[hybrid DFT (HSE06)] Ta2W2MoN5 [P-6m2], neutral N monovacancy (next to 3 Mo and 3 W), 40-atom cell: density of states within about 0.4 eV of the Fermi level = 0.254 states/eV per atom
[SOGGA] TiSn3NbS10 [P3m1], neutral Ti on the Sn site (site 2 of 3), 45-atom cell: density of states within about 0.4 eV of the Fermi level = 0.253 states/eV per atom
[DFT (r2SCAN)] BaSr3Cu2 [C2/m], substitutional Pd on the Cu site (site 2 of 2), 1 in 12: density of states within about 0.4 eV of the Fermi level = 0.840 states/eV per atom
[DFT (PBEsol)] ZrTi2InB [P2/m], substitutional Hf on the Zr site, 1 in 6: density of states within about 0.4 eV of the Fermi level = 0.684 states/eV per atom
[DFT (r2SCAN)] Sr6ZnBi2 [P31m], neutral Sr vacancy (4-fold site), 27-atom cell (remark: doubtful: the average over energy may be far from the value at the Fermi level itself, and can even change the other way): density of states within about 0.4 eV of the Fermi level = 0.390 states/eV per atom
[SOGGA] Re3P4 [P-1], Fe substituting for Re (11-fold site), 1 in 15: density of states within about 0.4 eV of the Fermi level = 0.416 states/eV per atom
[HLE17] 1T-TiSe2 [P-3m1], substitutional Hf on the Ti site, 11.1% Hf: density of states within about 0.4 eV of the Fermi level = 0.346 states/eV per atom
[DFT (r2SCAN)] Ta5W3 [Im-3m]: density of states within about 0.4 eV of the Fermi level = 0.898 states/eV per atom
[r²SCAN+D3(BJ)-ATM] NbRuGe [P-6m2], neutral Ru-on-Ge antisite, 36-atom cell: density of states within about 0.4 eV of the Fermi level = 0.606 states/eV per atom
[DFT (r2SCAN)] La2AsTe [P4/mmm]: density of states within about 0.4 eV of the Fermi level = 0.452 states/eV per atom
[DFT (r2SCAN)] ScFe2CP [Cmcm]: density of states within about 0.4 eV of the Fermi level = 0.529 states/eV per atom
[r²SCAN+SOC] Nb5Ge3 [Fmmm], Ir substituting for Ge (10-fold site), 1 in 12: density of states within about 0.4 eV of the Fermi level = 0.432 states/eV per atom
[DFT (r2SCAN)] Ta6CrAlC4 [P-6m2]: density of states within about 0.4 eV of the Fermi level = 0.316 states/eV per atom
[OFR2] Mg4CoRh3Si2 [Amm2]: density of states within about 0.4 eV of the Fermi level = 0.456 states/eV per atom
[DFT (PBEsol)] Zr2S3 [P-31c], Ti substituting for Zr (site 2 of 3), 1 in 16: density of states within about 0.4 eV of the Fermi level = 0.440 states/eV per atom
[DFT (LDA)] URh2Ge2 [Cmme], substitutional As on the Ge site (5-fold site), 1 in 12 (remark: not the ground state): density of states within about 0.4 eV of the Fermi level = 1.748 states/eV per atom, spin polarisation near the Fermi level = 60.89 %, net spin moment of the cell = 9.662 μB, largest spin moment on one atom = 1.658 μB
[DFT (r2SCAN)] ScNi9Ge2 [P4/mmm], Si substituting for Ge, 1 in 8: density of states within about 0.4 eV of the Fermi level = 0.746 states/eV per atom
[DFT (r2SCAN)] PdCu7 [Fm-3m]: density of states within about 0.4 eV of the Fermi level = 0.260 states/eV per atom
[DFT (PBEsol)] Pd8Au3 [C2/m]: density of states within about 0.4 eV of the Fermi level = 1.431 states/eV per atom
[DFT (LDA)] Ca5Sb3 [P6_3/mcm]: density of states within about 0.4 eV of the Fermi level = 0.339 states/eV per atom
[DFT (PBEsol)] Ni2SnSb [Pbcm]: density of states within about 0.4 eV of the Fermi level = 0.491 states/eV per atom, shear modulus (Hill average) = 60.50 GPa, Young's modulus (Hill average) = 157.4 GPa, Poisson's ratio (Hill average) = 0.301, longitudinal speed of sound in a polycrystal = 4.893 km/s, transverse speed of sound in a polycrystal = 2.610 km/s
[HISS] TiMoNi2Al4 [Pmm2], neutral Al monovacancy (next to 4 Al, 2 Mo, 6 Ni and 2 Ti), 32-atom cell: density of states within about 0.4 eV of the Fermi level = 0.392 states/eV per atom
[revTPSS] Ti8N4O [P-4m2], neutral Ti monovacancy (next to 1 N and 2 O), 26-atom cell: density of states within about 0.4 eV of the Fermi level = 0.591 states/eV per atom
[DFT (r2SCAN)] Ti2Rh5Si [Pbam], substitutional Ta on the Ti site, 25% Ta: density of states within about 0.4 eV of the Fermi level = 0.327 states/eV per atom